1. silicon carbodiimide nitride (Si2CN4) [Aea2], La_C center: DD-RSH-CAM distance between La and its nearest neighbor N in the -1 charge state 2.06 Å, magnitude of the La displacement from its lattice site for defect charge -1 1.70 Å, distance between La and its nearest neighbor N in the -2 charge state 2.10 Å, magnitude of the La displacement from its lattice site for defect charge -2 1.79 Å